Calculated properties

r2SCAN gives the N-vacancy pair (N_O–V_La) in hexagonal La₂O₃ (charge +1, at a 4-fold site of O, C1 symmetry, local vibrational mode: the highest of 3) a fractional contribution of the defect's nitrogen atom to the kinetic energy of the mode of 0.56, a fraction of the mode's kinetic energy on one O atom 1.36 Å from the defect N atom of 0.26, a fraction of the mode's kinetic energy on one O atom 1.38 Å from the defect N atom of 0.18 and an angle between the c axis and the displacement of the defect N atom of 61 °.
r2SCAN predicts that the vacancy-H pair (V_C–Hᵢ) in zinc-blende SiC (3C polytype, charge 0, C2v symmetry, local vibrational mode: the highest of 2, an asymmetric Si-H-Si stretch) has a fractional contribution of the defect's hydrogen atom to the kinetic energy of the mode of 0.94 and a tilt of the defect H atom's oscillation direction away from ⟨110⟩ of 4 °.
r2SCAN predicts that O substituting for P (O_P) in zinc-blende InP (F4̄3m, no. 216) (charge +1, Td symmetry, local vibrational mode: the only one, 3-fold degenerate, in a phonon gap) has a fractional contribution of the defect's oxygen atom to the kinetic energy of the mode of 0.65.
r2SCAN predicts that the Al-Si pair (Al_Ga–Si_Ga) in wurtzite GaN (P6₃mc, no. 186) (charge +1, Cs symmetry, local vibrational mode: the 9th highest of 9 found about its light atoms, in a phonon gap) (remark: further local modes may be missing) has a fractional contribution of the defect's aluminum atom to the kinetic energy of the mode of 0.27, a fractional contribution of the defect's silicon atom to the kinetic energy of the mode of 0.15, a fraction of the mode's kinetic energy on one N atom 1.88 Å from the defect Al atom of 0.05, a fraction of the mode's kinetic energy on one N atom 1.79 Å from the defect Si atom of 0.05, a KE(N)/KE(mode) for N at 1.78 Å from defect Si (maximum over 3 such atoms) of 0.04 and a mode kinetic energy fraction on N at 1.78 Å from the defect Si atom (2nd highest value among 3 such neighbors) of 0.03.